First-principles data

## orthorhombic SrMg2Au in Cmcm, No. 63
MACE-MPA-0 (machine-learned potential) results
remark: without LO-TO splitting
highest-frequency Γ mode without LO–TO splitting: 221 cm⁻¹

## trigonal Ti2RhAl3 in P3m1, No. 156
DFT-PBEsol results
remark: without LO-TO splitting
highest-frequency Γ mode without LO–TO splitting: 346 cm⁻¹

## SrCu2GeS2Se2 in C2
DFT-r2SCAN results
remark: without LO-TO splitting
highest-frequency Γ mode without LO–TO splitting: 391 cm⁻¹

## trigonal ordered ZnS0.5Se0.5 in P3m1, No. 156
DFT-PBEsol results
remark: without LO-TO splitting
highest-frequency Γ mode without LO–TO splitting: 302 cm⁻¹

## In3GaPSb3 in Pm
PET-OMat-S (machine-learned potential) results
remark: without LO-TO splitting
highest-frequency Γ mode without LO–TO splitting: 266 cm⁻¹

## tetragonal CsIn4I5 in I4/m, No. 87
DFT-PBEsol results
remark: without LO-TO splitting
highest-frequency Γ mode without LO–TO splitting: 116 cm⁻¹

## tetragonal Ta2WNb2 in I4mm, No. 107
DFT-PBEsol results
remark: without LO-TO splitting
highest-frequency Γ mode without LO–TO splitting: 217 cm⁻¹

## ThCr2Si2-type BaRu2As2 in I4/mmm
DFT-PBEsol results
remark: without LO-TO splitting
highest-frequency Γ mode without LO–TO splitting: 283 cm⁻¹

## rhombohedral Pd3Co2CuIn6 in R-3, No. 148
DFT-HSE06 results
remark: without LO-TO splitting
highest-frequency Γ mode without LO–TO splitting: 214 cm⁻¹

## monoclinic CaZrGeO5 in C2/c, No. 15, +1.6% biaxial strain in the (001) plane
DFT-r2SCAN results
remark: without LO-TO splitting
highest-frequency Γ mode without LO–TO splitting: 847 cm⁻¹

## tetragonal MnGaAl2 in I4/mmm, No. 139
DFT (LDA) results
remark: without LO-TO splitting
highest-frequency Γ mode without LO–TO splitting: 393 cm⁻¹

## tetragonal CdNiOS in P4/nmm, No. 129
DFT-PBEsol results
remark: without LO-TO splitting
highest-frequency Γ mode without LO–TO splitting: 555 cm⁻¹